Calculated properties

Task: estimate the r2SCAN+rVV10 result for BiTm$_2$K$_3$Se$_6$ in C2/m, monoclinic.
Answer: mean Bader charge (K) 0.80 e, mean Bader charge (Tm) 1.92 e, mean Bader charge (Bi) 1.21 e and mean Bader charge (Se) -1.24 e